Computed values

formula & symmetry & case & theory & result \\
\hline
NbLaBa$_2$O$_6$ & No. 12 & biaxially strained by -0.75% in the (010) plane & GGA-PBEsol & mean electron mass 0.77 electron masses \\
Zn2SSe & Pmn21 & - & GGA-PBE & lattice constant a 3.953 Å; lattice constant b 7.916 Å; lattice constant c 5.580 Å; density 4.598 g/cm³; mean distance to the nearest neighbour 2.387 Å \\